First-principles data

## WSTe, isolated sheet
DFT-PBE results
remark: doubtful
electron affinity: 3.07 eV